Computed values

| formula | symmetry | case | functional | work function Φ [eV] |
|---|---|---|---|---|
| WPd4 | - | (001) film, about 8 Å thick, with Pt for the outermost Pd | MGGAC | 5.3 |
| hexagonal YbCuBi | P6₃mc, hexagonal | (101̄0)-oriented surface, film 11.9 angstroms in thickness | v2-sregTM | 4.1 |